rev-vdW-DF2 predicts that the CCHNCC adsorbate on Ni(111) has a shortest C–Ni bond length between adsorbate and surface of 1.84 Å, a maximum C–C bond distance in the adsorbate of 1.42 Å, a max. C-N bond length (adsorbate) of 1.34 Å and a carbon–hydrogen bond length in the adsorbate of 1.09 Å.